Calculated properties

Calculations on In<sub>2</sub>Ta<sub>4</sub>O<sub>11</sub> (10-14) (R-3c, no. 167) with r2SCAN yield a surface energy per unit area of 0.76 J m-2.
Calculations on SrMgO2 (P4/mmm) with r2SCAN+U yield a theoretical minimum vertical gap between the valence and conduction bands of 1.53 eV.
With r2SCAN, we obtain for Ti<sub>20</sub>Ga<sub>7</sub>Sn<sub>8</sub> (Cmcm, no. 63) a shear modulus G of 81 GPa and a Young's modulus of 198 GPa.
With r2SCAN+rVV10, we obtain for RaNbO3 (Amm2) (no spin) a theoretical E<sub>g</sub> of 0.00 eV.
Calculations on La<sub>2</sub>PdGa (Pmma, no. 51) with r2SCAN yield a crystallographic density D<sub>x</sub> of 7.04 g/cm3, a cohesive energy (E<sub>coh</sub>) of 4.43 eV/atom and a density of states at the Fermi level of 0.707 per eV per atom.
Calculations on TiTaBi (P4/nmm, no. 129) with r2SCAN yield a crystallographic density D<sub>x</sub> of 10.75 g/cm3, a formation energy ΔE<sub>cp</sub> relative to the most competing phases of 44 meV atom⁻¹, a cohesive energy (E<sub>coh</sub>) of 5.09 eV/atom and a density of states at the Fermi level of 0.82 per eV per atom.
With r2SCAN, we obtain for Mn<sub>8</sub>Co<sub>13</sub>Sb<sub>8</sub> (311) (F-43m, no. 216) a surface energy per unit area of 1.62 J m-2.
With r2SCAN+rVV10, we obtain for CsPaAs<sub>2</sub> (R-3m, no. 166) (elements: metals) an energy cost of the most favourable interchange of two atoms of different species of 5.88 eV.
With r2SCAN+U, we obtain for Mn3In3TiSbO12 (P213) a bulk modulus of 153 GPa.
With r2SCAN, we obtain for Hf3Os2InBi (I4/mmm) a magnetic moment per atom of 0.00 μB per atom.
Calculations on the (103) surface of Cr4ReB3 (I4/mcm) with r2SCAN yield a surface energy per unit area of 2.88 J m-2.
With r2SCAN, we obtain for Sc<sub>3</sub>AlO<sub>6</sub> (11-20) (R-3, no. 148) a surface energy per unit area of 1.65 J m-2.
With HSE06, as a correction to r2SCAN+rVV10, we obtain for the (010) surface of Cs2NaGaAs2 (Ibam) a HSE06 ionization potential of 1.86 eV and an E<sub>vac</sub> − E<sub>CBM</sub> (HSE06, most stable face) of -0.10 eV.
Calculations on Si<sub>2</sub>BP (114) (I-42d, no. 122) with r2SCAN (remark: may be polar) yield a surface energy per unit area of 1.77 J m-2.
With r2SCAN, we obtain for Ba<sub>3</sub>Cr<sub>2</sub>S<sub>6</sub> (R-3c, no. 167) a largest atom-resolved magnetic moment of 2.78 Bohr magnetons, a magnetic polarization J of 0.00 T and a magnetic energy difference ΔE = E<sub>other</sub> − E<sub>FM</sub> (lowest-energy other order) of -23.2 meV per magnetic atom.
Calculations on CuSbF<sub>6</sub> (Ia-3, no. 206) with r2SCAN yield an enthalpy of formation of -2.13 eV/atom.